At the PET-OMat-S (machine-learned potential) level, a neutral hydrogen vacancy in YC3O6H3 (space group No. 160) (26-atom cell, from the pure elements) shows an E_form of 2.00 eV.

At the HSE level, a neutral tin-on-gold antisite defect in SnAuSb (space group No. 156) (27-atom cell, from the pure elements) (remark: doubtful: it includes the strain energy of another functional's geometry) shows an E_form of 0.47 eV.